First-principles data

calcium metatantalate (No. 123) | SevenNet-l3i5 (machine-learned potential) | bulk modulus K: 196 GPa
C49 zirconium disilicide, uniaxial [100] strain of -3% | r2SCAN | DOS within ~0.2 eV of E_F: 0.215 states/eV per atom | strain energy per atom: 10.21 meV atom⁻¹ | σ (uniaxial, tension positive): -6.450 GPa
RhCu3 (No. 25) | r2SCAN | resistivity ρ at 300 K: 9 μΩ cm
MgBeGe2P4 (No. 82), -3.6% (001) biaxial strain, out-of-plane dimension fixed | CHGNet 0.3.0+D3(BJ) (machine-learned potential) | strain energy per atom: 24.80 meV atom⁻¹ | mean biaxial stress (tension positive): -6.030 GPa
Ba4SrAu2S4O4 (No. 71) | PBEsol (remark: doubtful: the cell and its end members may not have kept one structure) | excess enthalpy over a mechanical mixture of I4/mmm Ba4SrAu2O8 and I4/mmm Ba4SrAu2S8: 118.4 meV atom⁻¹
V3Cu (No. 65) | PBEsol | cell volume per atom: 13 Å³ per atom
VRh (No. 65), uniaxial [001] strain of +1.6% | GAM (remark: without LO-TO splitting) | top zone-centre optical mode: 292 cm⁻¹
Ti4AlN2S (P-6m2) | MACE-MPA-0 (machine-learned potential) | heat of formation: -1.4 eV per atom
Bi2STeCl2 (P3m1), +1% uniaxial strain along [0001] | r2SCAN+D3(BJ)-ATM | cell volume per atom: 31 Å³ per atom
HfGa2 (No. 191) | WC | DOS within ~0.2 eV of E_F: 0.164 states/eV per atom | mean magnitude of the group velocity on the Fermi surface: 4.874 10⁵ m/s
Mg2Pd3Sb (P-3m1) | r2SCAN | DOS within ~0.2 eV of E_F: 0.327 states/eV per atom
CdI2-type SiS2 (P-3m1), +2.25% uniaxial strain along [11-20], other dimensions held | HSE06+D3(BJ) | lowest q = 0 optical phonon frequency ν_opt (minus sign if imaginary): 245.8 cm⁻¹
TiTaWMo (No. 47) | HSEsol | theoretical band gap: 0.0 eV
CdCuOS (P4/nmm), -1.5% biaxial strain in the (100) plane | PBEsol | lowest q = 0 optical phonon frequency ν_opt (minus sign if imaginary): 19.09 cm⁻¹
Ag2Cu (No. 129) | PBEsol | DOS within ~0.2 eV of E_F: 0.280 states/eV per atom
AgCuHgPbTe4 (No. 82), at the lattice parameters of AgCuHgGeTe4 | PET-OMat-S (machine-learned potential) | lowest q = 0 optical phonon frequency ν_opt (minus sign if imaginary): 17.06 cm⁻¹